Computed values

Q: What does r2SCAN give for LaNi$_{2}$P$_{2}$ [I4/mmm]?
A: The shortest Ni–P bond length is 2.25 Å and the shortest La–P bond length is 3.15 Å.

Task: estimate the r2SCAN result for Ba6HfO8 [Fm-3m].
Answer: shortest Hf–O bond length 2.14 Å and shortest Ba–O bond length 2.69 Å

Task: estimate the r2SCAN result for Rb3Lu(PO4)2 [P-3m1].
Answer: shortest P–O bond length 1.52 Å, shortest Lu–O bond length 2.20 Å and shortest Rb–O bond length 2.72 Å

Q: What does r2SCAN give for LiSbF4 [P213]?
A: The shortest Li–F bond length is 1.84 Å and the shortest Sb–F bond length is 1.97 Å.

Task: estimate the r2SCAN result for ordered ZnSe$_{0.2}$S$_{0.8}$ [P3m1].
Answer: shortest Zn–S bond length 2.33 Å and shortest Zn–Se bond length 2.41 Å

Q: What does r2SCAN give for AuIrF$_{6}$ [P$\bar{1}$]?
A: The shortest Ir–F bond length is 1.90 Å and the shortest Au–F bond length is 2.16 Å.

Q: What does r2SCAN give for huntite-type ErAl$_{3}$(BO$_{3}$)$_{4}$?
A: The shortest B–O bond length is 1.37 Å, the shortest Al–O bond length is 1.86 Å and the shortest Er–O bond length is 2.30 Å.

Task: estimate the r2SCAN result for CaTiSiO$_{5}$ [C2/c].
Answer: shortest Si–O bond length 1.63 Å, shortest Ti–O bond length 1.86 Å and shortest Ca–O bond length 2.26 Å